Computed values

1. gallium selenide, nanosheet, uniaxial strain of +1.5% in the sheet plane, transverse to the shortest primitive vector: PBE+D3 strain energy 1.525 meV per atom, uniaxial stress (tension positive) 1.028 N/m
2. Cd2SnCuO4 (space group Pmm2): MACE-MPA-0 (machine-learned potential) average volume per atom 15.3 Å3/atom